First-principles data

With r²SCAN+rVV10, we obtain for PdSe₆Br₂ (space group P1̄) an elastic constant (C24) of -5.9 GPa, an elastic constant (C25) of -3.1 GPa, an elastic constant (C26) of 3.6 GPa, an elastic constant (C34) of -14.1 GPa, an elastic constant (C35) of -7.8 GPa and an elastic constant (C36) of -0.1 GPa.
Calculations on AuS (space group C2/m) with r²SCAN+rVV10 yield an elastic constant (C44) of 5.2 GPa, an elastic constant (C55) of 6.0 GPa, an elastic constant (C66) of 35.5 GPa, an elastic constant (C15) of 1.0 GPa, an elastic constant (C25) of 1.2 GPa and an elastic constant (C35) of -1.2 GPa.
Calculations on Ba₂La₃S₆ (space group C2/m) with r²SCAN+rVV10 yield an elastic constant (C11) of 89.2 GPa, an elastic constant (C12) of 29.9 GPa, an elastic constant (C13) of 35.8 GPa, an elastic constant (C22) of 89.9 GPa, an elastic constant (C23) of 36.1 GPa and an elastic constant (C33) of 77.4 GPa.
With r²SCAN+rVV10, we obtain for Ba₄Bi₃ (space group I4̄3d) an elastic constant (C11) of 55.6 GPa, an elastic constant (C12) of 14.5 GPa and an elastic constant (C44) of 10.7 GPa.
Calculations on Sc₇NCl₁₂ (space group R3̄) with r²SCAN yield an elastic constant (C11) of 66.1 GPa, an elastic constant (C12) of 16.2 GPa, an elastic constant (C13) of 16.9 GPa, an elastic constant (C33) of 72.8 GPa, an elastic constant (C44) of 26.3 GPa and an elastic constant (C14) of 2.8 GPa.
Calculations on Re₂P (space group Pnma) with r²SCAN yield an elastic constant (C11) of 676 GPa, an elastic constant (C12) of 212 GPa, an elastic constant (C13) of 204 GPa, an elastic constant (C22) of 525 GPa, an elastic constant (C23) of 159 GPa and an elastic constant (C33) of 528 GPa.
Calculations on CuAu₄Si (space group P1̄) with r²SCAN yield an elastic constant (C44) of 34.8 GPa, an elastic constant (C55) of 25.6 GPa, an elastic constant (C66) of 27.7 GPa, an elastic constant (C14) of -4.8 GPa, an elastic constant (C15) of 6.6 GPa and an elastic constant (C16) of -3.8 GPa.
Calculations on LaRu₂Ga₂ (space group I4/mmm) with r²SCAN yield an elastic constant (C11) of 115 GPa, an elastic constant (C12) of 114 GPa, an elastic constant (C13) of 91.6 GPa, an elastic constant (C33) of 142 GPa, an elastic constant (C44) of 12.1 GPa and an elastic constant (C66) of 64.2 GPa.